Calculated properties

HSE06-D3(BJ)//r2SCAN+rVV10 run on Si-H-terminated α-cristobalite SiO2(101) (4.9 groups/nm²), reaction Si-H* + RuCp2 → Si-Ru(C5H5)* + CpH (RuCp2 = bis(cyclopentadienyl)ruthenium), supercell area of 1.63 nm² (remark: r2SCAN+rVV10 missed its lab check on barriers) finished: transition-state energy relative to the adsorbed state = 2.50 eV, ΔE‡ relative to the separated reactants = 1.92 eV